1. HoNi5Ge3 [Pnma]: r²SCAN Ho 5d electron count per atom (filled states) 2.3, centroid of the occupied Ho 5d PDOS (E$_F$ = 0) -3.18 eV, Ni 3d electron count per atom (filled states) 8.9, centroid of the occupied Ni 3d PDOS (E$_F$ = 0) -2.14 eV, Ge 4s electron count per atom (filled states) 1.4, centroid of the occupied Ge 4s PDOS (E$_F$ = 0) -9.66 eV
2. Li$_2$Ca$_3$N$_6$ [No. 51]: r²SCAN interband part of Im ε(ω) at a photon energy of 0.5 eV 35, interband part of Im ε(ω) at a photon energy of 0.75 eV 16, interband part of Im ε(ω) at a photon energy of 1 eV 15, interband part of Im ε(ω) at a photon energy of 1.25 eV 15, interband part of Im ε(ω) at a photon energy of 1.5 eV 14, interband part of Im ε(ω) at a photon energy of 2 eV 5.2
3. Re$_4$Al$_{11}$ [No. 2]: r²SCAN Re 5d partial density of states at the Fermi level per eV per Re atom 0.62, Al 3p partial density of states at the Fermi level per eV per Al atom 0.11
4. AgCoAsO$_4$ [No. 82]: r2SCAN+U total magnetic moment per atom 0.43 μ_B/atom
5. BaCa2Ge3O9 [P-1]: r²SCAN density-of-states mass of conduction electrons 0.45 mₑ, CB effective density of states at room temperature 7.5e+18 per cm³, CB1–CB2 separation 1.33 eV, valence-band hole effective mass 9.9 mₑ, density of states effective mass of holes 11 mₑ, hole effective density of states (Nv) at room temperature 9.4e+20 per cm³
6. Ta2AuAl [Pmmm]: r²SCAN mean atomic volume 16.9 A^3/atom
7. Ag$_{12}$ZnSn$_3$ [No. 123]: r²SCAN interband part of Im ε(ω) at a photon energy of 0.5 eV 81, interband part of Im ε(ω) at a photon energy of 0.75 eV 56, interband part of Im ε(ω) at a photon energy of 1 eV 36, interband part of Im ε(ω) at a photon energy of 1.25 eV 21, interband part of Im ε(ω) at a photon energy of 1.5 eV 14, interband part of Im ε(ω) at a photon energy of 2 eV 5.8
8. BaSrPtAg [No. 216]: r²SCAN reflectance at 450 nm 49 %, reflectance at 550 nm 48 %, reflectance at 633 nm 49 %, reflectance at 650 nm 49 %
9. TaFe2B2 [I4/mmm]: r²SCAN absolute local spin moment on Fe including SOC 2.18 μ_B, total spin magnetic moment with spin-orbit coupling 4.34 μB per formula unit
10. Mg$_2$Rh$_4$AlSi [No. 123]: r²SCAN shortest Mg–Rh distance 2.57 Å, shortest Rh–Si distance 2.57 Å, shortest Rh–Al distance 2.62 Å
11. Ca$_2$PdPtZn [No. 44]: r²SCAN unsigned quadrupole coupling constant (QCC) of Pd 236 MHz, frequency of the uppermost Pd NQR line 65.2 MHz, electric field gradient V$_{zz}$ at Zn 8.94 ×10²¹ V/m², Zn-site field-gradient asymmetry parameter 0.63, unsigned quadrupole coupling constant (QCC) of Zn 26.4 MHz, frequency of the uppermost Zn NQR line 7.42 MHz
12. Ni$_2$RhTe$_4$ [No. 74]: r²SCAN Ni 3d partial density of states at the Fermi level per eV per Ni atom 0.60, Rh 4d partial density of states at the Fermi level per eV per Rh atom 0.32, Te 5s partial density of states at the Fermi level per eV per Te atom 0.023, Te 5p partial density of states at the Fermi level per eV per Te atom 0.46
13. MgFeRhO$_4$ [No. 91]: r2SCAN+U conduction-band effective mass 46.00 mₑ
14. HoGa$_2$ [No. 191]: r²SCAN density of states at the Fermi energy 0.35 per eV per atom
15. Mo$_2$Sb$_3$ [No. 12]: r²SCAN Fermi-level DOS including spin-orbit effects 0.31 per eV per atom
16. C$_{12}$H$_{22}$Se$_2$Si$_2$ [No. 2]: r2SCAN + spin-orbit coupling valence-band spin splitting Δ$_v$ 0.00 meV, VB spin-splitting coefficient α 0.00 eV Å, conduction-band spin splitting Δ$_c$ 0.00 meV, k-linear conduction-band spin-splitting coefficient 0.00 eV Å
17. LaCu$_2$Zn$_2$ [No. 139]: r²SCAN Zn 3d electron count per atom (filled states) 10, centroid of the occupied Zn 3d PDOS (E$_F$ = 0) -7.38 eV
18. Cs$_2$NbF$_7$ [No. 15]: r²SCAN shortest Nb–F distance 1.94 Å, shortest Cs–F distance 2.92 Å
19. Rb$_2$SiP$_4$O$_{13}$ [No. 2]: r²SCAN O 2p electron count per atom (filled states) 5.0, band center ε_2p − E$_{VBM}$ of occupied O states -3.01 eV
20. RbLuMnS$_3$ [No. 63]: r2SCAN+rVV10 computed minimum direct band gap 2.17 eV
21. BaGa$_2$Al$_2$ [No. 139]: r²SCAN mean atomic volume 23.1 A^3/atom
22. K$_2$CN$_2$ [No. 12]: r²SCAN r2SCAN-calculated gap in the absence of spin-orbit effects 3.87 eV
23. K$_2$MgSnCl$_6$ [No. 14]: r2SCAN+rVV10 ⟨q$_{Bader}$⟩(K) 0.87 e, ⟨q$_{Bader}$⟩(Mg) 1.74 e, ⟨q$_{Bader}$⟩(Sn) 1.36 e, ⟨q$_{Bader}$⟩(Cl) -0.81 e
24. BiInF$_4$ [No. 141]: r2SCAN shifted to the HSE06 gap + spin-orbit coupling computed absorption edge offset above E$_g$ 0.25 eV, direct absorption edge (α = 10 μm⁻¹) 2.90 eV, direct optical absorption coefficient α at λ = 589 nm 0.00 per μm, ideal PCE at 0.5 μm absorber thickness (direct transitions only) 11.0 %